r²SCAN+rVV10 run on amorphous As2Se3 network, reaction As-As + HF → As-F + H-As of one molecule with one As-As bond, at one 2.57 Å bond picked for a low product, with the attacked As bonded to 2 Se and 1 As, and the leaving As to 2 Se and 1 As at angles of 97° and 98° to the bond, at the transition state (remark: a learned potential made the glass; other bonds change too; a higher saddle may lie on the way) finished: QTAIM charge of the attacked As center = 0.46 e, Bader charge q(As) of the leaving atom = 0.39 e, Bader charge on the F atom of the molecule = -0.72 e, AIM charge on the hydrogen atom being transferred = 0.17 e